DFT results

| Crystal | Space group | Case | Method | Result |
|---|---|---|---|---|
| Ba2PtH4 | I4/mmm | V_Ba^{0}, barium-rich environment | r2SCAN+rVV10 | formation energy E_f 3.83 eV |
| H6Si2C2O3 | P321 | - | r2SCAN+rVV10 | total magnetic moment per atom 0.00 μB per atom |
| lithium borocarbide | P6_3/mmc | - | an optimally tuned hybrid | calculated band gap E_g 1.57 eV |
| Ca2Ir3Ge5 | Ibam | - | DFT (r2SCAN) | E_f -0.63 eV/atom |
| CaBi2MgCdI2Br10 | C2 | - | DFT (r2SCAN) | bulk modulus B_0 10 GPa |
| Mg8PdCd7Si16P32 | P-4 | - | r2SCANh | calculated band gap E_g 1.07 eV |
| zirconium tungstate(0 0 1) slab | P-1 | - | r2SCAN+rVV10 | semilocal ionisation potential IP = E_vac − E_V 9.02 eV; depth of the conduction band minimum below the vacuum level in semilocal DFT 7.38 eV |
| Y4AlO6(AsO4) | Cc | - | DFT (r2SCAN) | bulk modulus B_0 83 GPa |
| CaTi2O5 | Pnma | - | DFT (r2SCAN) | volume per atom 13.8 Å3/atom |
| Ti7N8 | P-43m | - | DFT-PBEsol | volume per atom 9.8 Å3/atom |
| KPdNb3O9 | Pnc2 | - | DFT (r2SCAN) | shear modulus G 67 GPa; Young's modulus (Y) 172 GPa |
| Na6TaSbS8 | P-4 | - | r2SCAN+rVV10 | E_f -1.14 eV/atom |
| K4Mo2O6S2·3H2O | C2/c | - | DFT (r2SCAN) | E_f -1.63 eV/atom |
| BaSc2Se4 | Pnma | - | hybrid DFT (HSE06) | calculated band gap E_g 1.79 eV |
| Zn4In2O7 | P63/mmc | - | DFT (r2SCAN) | hydrogenic donor binding energy 19.7 meV; effective donor Bohr radius a_D 28.1 angstrom; total (electronic + ionic) dielectric constant ε_0 for screening of a point charge 13.0 |
| K2Hf6P3Te6 | P-31m | - | r2SCAN+rVV10 | shear modulus G 28 GPa; Young's modulus (Y) 72 GPa |
| beryllium molybdate | Pm-3n | - | DFT (r2SCAN) | total magnetic moment per atom 0.00 μB per atom |
| Ba2V2Te2O11 | P2_1/m | - | DFT (r2SCAN) | bulk modulus B_0 46 GPa |
| ZrPtGa2(0 4 1) slab | Cmcm | - | DFT (r2SCAN) | WF 4.17 eV |
| Th2MoO4(AsO4)2 | C2/c | - | DFT (r2SCAN) | volume per atom 17.3 Å3/atom |
| KB2C4N | P-1 | - | r2SCAN+rVV10 | shear modulus G 62 GPa; Young's modulus (Y) 151 GPa |
| CsBa2AgHg2Te2Se2F2 | Cm | (110) surface | r2SCAN+rVV10 | specific surface energy 0.47 J/m2 |
| Pb2Y4N3 | R-3m | - | DFT (r2SCAN) | mass density 7.72 g cm⁻³; E_coh 5.43 eV/atom; electronic density of states at the Fermi level N(E_F) 0.377 per eV per atom |
| Ba2Sr2Ga2TiTeO12 | R-3m | - | DFT (r2SCAN) | calculated band gap E_g 3.63 eV |